According to HISS, a Cl-on-O substitution (site 3 of 4) in Cu3Nb2O8 (space group P-1) (12.5% Cl) (remark: not the ground state) has a computed energy separation between the highest filled and lowest empty states of 1.583 eV, a net magnetic moment of the simulation cell (spin only) of 2 Bohr magnetons and a largest on-site spin moment of 0.808 Bohr magnetons.
At the BEEF-vdW level, a neutral Si vacancy in Ba3Fe3Si2TaO14 (space group P321) (46-atom cell) (remark: not the ground state) shows a computed energy separation between the highest filled and lowest empty states of 0.341 eV.
At the r2SCAN+rVV10 level, Cd substituting for Ag in AgAuS2 (space group P-1) (1 in 9) shows a computed energy separation between the highest filled and lowest empty states of 0.000 eV.
According to HSE06, neutral In on the P site in In4PAs2Sb (space group P-42m) (32-atom cell) has a computed energy separation between the highest filled and lowest empty states of 0.000 eV.
At the CAM-B3LYP level, a H-on-O substitution (next to 2 Sc and 1 Ta) in wolframite-type ScTaO4 (space group P2/c) (1 in 16) shows a computed energy separation between the highest filled and lowest empty states of 4.820 eV and a net magnetic moment of the simulation cell (spin only) of 1 Bohr magnetons.
At the HSE06 level, neutral Sb on the Ga site (site 1 of 3) in In3Ga3As4Sb2 (space group Pmm2) (24-atom cell) shows a computed energy separation between the highest filled and lowest empty states of 0.000 eV.
At the rev-vdW-DF2 level, a neutral Te vacancy (next to 3 Mo) in WMo3Se4Te4 (space group Pmm2) (24-atom cell) shows a computed energy separation between the highest filled and lowest empty states of 0.064 eV.
At the GGA-PBEsol level, Sb substituting for Hg (site 1 of 2) in AgHg2InS4 (space group Cm) (1 in 8) shows a computed energy separation between the highest filled and lowest empty states of 0.000 eV.
According to rVV10, a N-on-S substitution (site 2 of 2) in SeS (space group P212121) (1 in 16) has a computed energy separation between the highest filled and lowest empty states of 0.220 eV.
At the WC level, a neutral H interstitial in AgSnSb (space group F-43m) (24-atom cell) shows a computed energy separation between the highest filled and lowest empty states of 0.000 eV.
At the r2SCAN0 level, a Ge-on-Bi substitution in Sr3Bi2 (space group P-3m1) (1 in 12) shows a computed energy separation between the highest filled and lowest empty states of 1.114 eV, a net magnetic moment of the simulation cell (spin only) of 1 Bohr magnetons and a largest on-site spin moment of 0.452 Bohr magnetons.
At the PBE0-1/3 level, a Br-on-S substitution (site 3 of 5) in Zr2Sn3S5Se5 (space group P3m1) (1 in 15) shows a computed energy separation between the highest filled and lowest empty states of 0.000 eV.
According to HSE06, neutral In on the As site (site 7 of 7) in In7AlPAs7 (space group Pmm2) (32-atom cell) has a computed energy separation between the highest filled and lowest empty states of 0.000 eV.
According to rev-vdW-DF2, an isolated sheet of HfZrTi2Se8 has a computed energy separation between the highest filled and lowest empty states of 0.034 eV.
According to DD-r2SCANH, a neutral Si-on-Al antisite in SrAlSiN3 (space group P21) (48-atom cell) has a computed energy separation between the highest filled and lowest empty states of 0.000 eV.
According to GGA-PBEsol, Sn substituting for As (site 2 of 6) in In4Ga3As6Sb (space group Cm) (1 in 18) has a computed energy separation between the highest filled and lowest empty states of 0.000 eV.
According to HSE06, a Fe-on-Cu substitution in CuNb2O6 (space group P-1) (1 in 4) (remark: not the ground state) has a computed energy separation between the highest filled and lowest empty states of 0.240 eV, a net magnetic moment of the simulation cell (spin only) of 7 Bohr magnetons and a largest on-site spin moment of 4.207 Bohr magnetons.
According to r²SCAN, a Ge-on-In substitution (next to 4 P) in In4NP3 (space group Amm2) (1 in 16) has a computed energy separation between the highest filled and lowest empty states of 0.000 eV.
At the r²SCAN level, a N-on-Ge substitution (site 13 of 14) in ordered Sn0.0625Ge0.875Si0.0625 (space group P3m1) (1.79% N) shows a computed energy separation between the highest filled and lowest empty states of 0.000 eV.
According to rVV10, MgGa2Te4 (space group R-3m) has a computed energy separation between the highest filled and lowest empty states of 0.000 eV.
According to GGA-PBEsol, an In-on-Ga substitution (next to 2 As and 2 Bi) in Ga4As3Bi (space group C2) (1 in 24) has a computed energy separation between the highest filled and lowest empty states of 0.000 eV.
At the r2SCAN0 level, In2Ga4P5Sb (space group Cm) shows a computed energy separation between the highest filled and lowest empty states of 2.278 eV.
At the r²SCAN level, a neutral B interstitial in Ca2AgN (space group Cmcm) (32-atom cell) shows a computed energy separation between the highest filled and lowest empty states of 0.000 eV.
At the HSE06 level, a Cr-on-Cu substitution (site 2 of 2) in SrCaCu2F8 (space group I-4) (1 in 8) shows a computed energy separation between the highest filled and lowest empty states of 1.398 eV, a net magnetic moment of the simulation cell (spin only) of 9 Bohr magnetons and a largest on-site spin moment of 2.590 Bohr magnetons.